Computed values

| crystal | space group | system | functional | remark | result |
|---|---|---|---|---|---|
| MgRuPb<sub>2</sub>O<sub>6</sub> | C2/m | - | LDA | - | density of states within about 0.2 eV of the Fermi level 0.542 states/eV per atom; largest spin moment on one atom 0.004 μB |
| FePt<sub>2</sub>Ni | P4/mmm | under uniaxial strain of -0.75% in the [001] direction | PBEsol | - | volume 13 Å³ per atom |
| Li2B2STe2Se | C2 | - | PET-MAD-S 1.6 (machine-learned potential) | without LO-TO splitting | highest zone-center phonon frequency 619 cm⁻¹ |
| BeH<sub>2</sub> (beryllium dihydride) | I-42d | - | B1WC | - | calculated band gap 5.2 eV |